[revTPSS] monoclinic Os₄Cd₃Si₃ in C2/m: calculated Eg = 0.00 eV
[DFT (PBE)] tetragonal SnPbZr₂O₆ in P4/mmm: formation energy from the elements = -2.40 eV per atom
[PET-OMAD-S (machine-learned potential)] monoclinic Sb₂Ga₂N₃As in Cm: softest optical mode frequency at q = 0 (negative if unstable) = 60.79 cm^-1
[PET-OMat-S (machine-learned potential)] TiTaSi2 in P4/mmm (remark: without LO-TO splitting): maximum zone-center phonon frequency (no LO-TO splitting) = 376 cm^-1